Simulation summary

According to r2SCAN meta-GGA, F on O's site in amorphous Ga-Zn oxide (Ga:Zn = 2:1) (at an O site originally bonded to Ga at 1.81 Å, Ga at 1.88 Å, Zn at 1.99 Å) (remark: a learned potential made the glass; not checked against measurements; one site in one model) has a transition level below conduction band (+1/-1) of -0.27 eV. At the HISS level, oxygen vacancy in amorphous indium–gallium–zinc oxide (In:Ga:Zn atomic ratio 2:1:1) (mean across sites) (remark: a learned potential made the glass; not checked against measurements; some of its traps are shallow in r2SCAN, and may ionise in a larger cell) shows a transition level below conduction band (+2/0) of 0.05 eV, a transition level below conduction band (+2/0, after any downhill hop at each charge) of -0.13 eV and a transition level below conduction band (+2/0, with both charges kept at one site) of 0.32 eV. At the HISS level, F_O in a-InGaZnO₄ (on O site, pre-defect bond distances 1.83 Å to Ga and 2.11/2.18/2.27 Å to In) (remark: a learned potential made the glass; not checked against measurements; one site in one model; includes a lasting rearrangement of the glass) shows a transition level below conduction band (+1/-1) of -0.54 eV. According to r2SCAN+rVV10, substitutional point defect F_N in an unsupported h-BN monolayer (remark: the conduction band edge is a weakly bound state; such values missed their lab check) has a transition level below conduction band (+2/+1) of 5.81 eV, a transition level below conduction band (+1/0) of 5.57 eV and a transition level below conduction band (0/-1) of 0.37 eV. According to r2SCAN meta-GGA, interstitial H in amorphous In-Zn oxide (In:Zn = 5:1) (mean over samples) (remark: a learned potential made the glass; not checked against measurements; the RPA puts such levels lower in energy; some of its traps are shallow in r2SCAN, and may ionise in a larger cell) has a transition level below conduction band (+1/-1, between each charge's most stable site) of -1.02 eV. According to HSE06 (relaxed in HSE06), O-site vacancy in 1:2 In:Ga amorphous oxide (cation atomic ratio) (180-atom supercell, sample 1) (remark: a learned potential made the glass; not checked against measurements; the RPA puts such levels lower in energy; corrected for the glass's own relaxation) has a transition level below conduction band (+2/0, between each charge's most stable site) of -0.20 eV. At the DD-PBE0 level, oxygen interstitial (O_i) in a-In-Ga-Zn-O with In:Ga:Zn = 1:2:1 (at a site where it rests at charge 0 as a peroxide ion, with O bonded to Ga at 1.93 Å, Zn at 2.11 Å, and O bonded to Ga at 1.93 Å, In at 2.23 Å) (remark: a learned potential made the glass; not checked against measurements, and a related check on crystals missed; a single hole may be bound too weakly; one site in one model) shows a transition level below conduction band (0/-1) of 1.46 eV, a transition level below conduction band (-1/-2) of 1.73 eV, a transition level above valence band (0/-1) of 2.35 eV and a transition level above valence band (-1/-2) of 2.08 eV. At the HISS level, a peroxide center from intrinsic hole trapping (q = +2) in amorphous indium-gallium-zinc oxide with a metal atom ratio of 1:1:2 (in a few-Å radius around an O site at the VB edge, original nearest neighbors Zn 1.88 Å, Zn 1.90 Å, Zn 1.91 Å) (remark: a learned potential made the glass; not checked against measurements, and a related check on crystals missed; a single hole may be bound too weakly; one site in one model; includes a lasting rearrangement of the glass) shows a transition level below conduction band (+2/+1) of 2.19 eV and a transition level above valence band (+2/+1) of 1.18 eV.